Computed values

| crystal | system | functional | nearest-neighbour B–Si spacing (minimum) [Å] | nearest-neighbour B–Ni spacing (minimum) [Å] | Bader partial charge on the B solute [e] | segregation-induced normal expansion of the grain boundary, relative to the undecorated boundary [Å] |
|---|---|---|---|---|---|---|
| interstitial B at the (110) twin boundary in MnP-type NiSi | 2.94 solute atoms per nm² | r2SCAN meta-GGA | 2.01 | 2.03 | -1.26 | 0.31 |